Si dangling bond (backed by three N) with P in place of the Si near the interface of Si3N4 on the polar faces of GaN, 1.0 Å deep in a-Si3N4 on N-face GaN (000-1), interface 2 | HISS (remark: one site in one model; the glass itself may hold the carrier; the same calculation in HSE06 missed its lab check) | transition level above valence band of GaN (0/-1): 3.46 eV
interstitial H near the interface of SiO2 on the polar faces of GaN, 3.4 Å into the amorphous SiO2 from interface 2, the N face, (000-1), of GaN against SiO2, bonded to 1 O at charge +1, bonded to 1 Ga at charge -1 | TASK (remark: one site in one model; includes a wider rearrangement of the stack; the same calculation in HSE06 missed its lab check) | transition level above valence band of GaN (+1/-1): 2.59 eV
nitrogen vacancy near the Al2O3/GaN(0001) interface, 6.1 Å inside GaN from its N-polar (000-1) interface with Al2O3 (interface 2), bonded to 4 Ga | r²SCAN (remark: one site in one model; a metastable level in HSE06; not converged with the cell's size; the same calculation in HSE06 missed its lab check) | transition level above valence band of GaN (+3/+2): 0.20 eV
H interstitial near where pseudomorphic Al0.25Ga0.75N meets the (0001) face of GaN, 2.5 Å into the Al0.25Ga0.75N from interface 1, the Ga face, (0001), of GaN against Al0.25Ga0.75N, bonded to 1 N at charge +1, bonded to 3 Ga at charge -1 | HSE06 (remark: one site in one model; a metastable level; this method missed its lab check) | transition level above valence band of GaN (0/-1): 1.91 eV | transition level below conduction band of GaN (0/-1): 1.30 eV | transition level above valence band of Al0.25Ga0.75N (0/-1): 2.10 eV | transition level below conduction band of Al0.25Ga0.75N (0/-1): 1.61 eV